Calculated properties

According to r2SCAN-D4//PBE0-D3(BJ), the gas-phase reaction [GaH2(OtBu)]2 → 2 GaH2(OtBu) (remark: not checked against measurements) has a dissociation enthalpy at 298 K of 198.9 kJ/mol. According to PBE0-D3(BJ), the gas-phase reaction [ZnH(OMe)]2 → 2 ZnH(OMe) (remark: not checked against measurements) has a dissociation enthalpy at 298 K of 160.8 kJ/mol and a ΔS(298 K, 1 bar) for the reaction of 149 J/(mol K). According to CCSD(T)//PBE0-D3(BJ), the gas-phase reaction [Al(OMe)3]2 → 2 Al(OMe)3 (remark: not checked against measurements) has a dissociation enthalpy at 298 K of 268.6 kJ/mol. According to PBE0-D3(BJ), the gas-phase reaction [B(NEt2)3]2 → 2 B(NEt2)3 (remark: not checked against measurements; the dimer is a loose pair) has a dissociation enthalpy at 298 K of 29.3 kJ/mol and a ΔS(298 K, 1 bar) for the reaction of 189 J/(mol K).